Simulation summary

CuGaAl (P4/nmm, no. 129) by r2SCAN+SOC → density of electronic states g(E) within roughly 0.4 eV on either side of the Fermi level 0.265 states/eV per atom